r2SCAN+rVV10 gives layered lithium niobite (0001) covered by orthorhombic lanthanum yttrium oxide (110) a work of separation per unit area of 1.40 J m-2, a shortest nearest-neighbour distance across the interface of 1.78 Å and a dipole-induced potential shift at the interface of 0.431 eV.

r²SCAN gives Sc$_2$Ge in Cmcm (ISPIN = 1) a density of 4.28 g/cm^3, an atomization energy per atom of 4.70 eV atom⁻¹ and a DOS(E$_F$) of 0.357 per eV per atom.

r2SCAN+rVV10 predicts that trigonal samarium oxysulfide (01$\bar{1}$1) covered by hexagonal manganese arsenide (10$\bar{1}$0) (remark: this method failed a lab check: work of separation) has a work of separation per unit area of 0.678 J m-2.

HSE06 predicts that Cd$_4$Te$_2$SeS in I$\bar{4}$ has a computed VBM–CBM gap of 1.50 eV.

r2SCAN+rVV10 with HSE06 band edges predicts that a L12 VRh$_3$(100)/orthorhombic strontium metavanadate (001) stack (remark: this method failed a lab check: a barrier's change between two metals on one substrate) has a Φ$_{Bn}$ of 0.580 eV and a Φ$_{Bp}$ of 3.63 eV.

r²SCAN predicts that SrMg$_5$Sn$_2$(010) in Immm has a work function Φ of 3.14 eV.

r2SCAN+rVV10 gives tetragonal tin dioxide (100) covered by spinel magnesium orthogermanate (110) a work of separation per unit area of 1.87 J m-2, a shortest nearest-neighbour distance across the interface of 1.83 Å and a dipole-induced potential shift at the interface of -1.06 eV.

HSE06 with r2SCAN's spin-orbit shift gives MoTeSe on MgAl2Se4 a computed bandgap of MgAl$_2$Se$_4$ of 2.10 eV and a computed bandgap of MoTeSe of 1.59 eV.